First-principles data

Formula & Space group & Case & Functional & Calculated energy gap [eV] \\
\hline
(001) Sr₂Pd surface & Pnma, no. 62 & film thickness 4.8 Å & LDA & 0.00 \\
HfPt2O6 & P-31m & - & PBEsol & 1.64 \\